DFT results

1. amorphous InGaZnO4 with a low mass density of 4.75 g cm⁻³, O atom (bonded to 2 In and 2 Ga; 3.35 Å from the defect) at an O vacancy (charge 0; the missing O was bonded to 1 In, 1 Ga and 1 Zn; nearest metals In at 1.7 Å, Ga at 1.7 Å, Zn at 2.4 Å, Ga at 3.0 Å and Zn at 3.7 Å): r2SCAN meta-GGA (remark: not checked against measurements; a learned potential made the glass; with the core hole its sign may differ) initial-state O 1s binding-energy shift (relative to its element's mean in the defect-free film) 0.15 eV, initial-state O 1s binding-energy shift (relative to the same atom without the defect) -0.20 eV
2. N on O's site near the interface of amorphous Al2O3 on bixbyite In2O3(001), 0.1 Å into the bixbyite In2O3 from interface 1: HISS (remark: one site in one model; shallow levels aren't counted; includes a wider rearrangement of the stack) stable charge with the Fermi level at the VBM of bixbyite In2O3 3 e, stable charge with the Fermi level at the CBM of bixbyite In2O3 -1 e
3. Ru(CH3C(CH2)CC(CH2)CH3) moiety bound to the (10-11) face of elemental ruthenium: rev-vdW-DF2 longest C-C bond length within the adsorbate 1.52 Å
4. gaseous HfEtCl, name: chloro(ethyl)hafnium: r2SCAN-D4//ωB97X-D3(BJ) (remark: the spin-orbit correction may lower a closed shell slightly too much) electronic energy of the triplet relative to the singlet 0.29 eV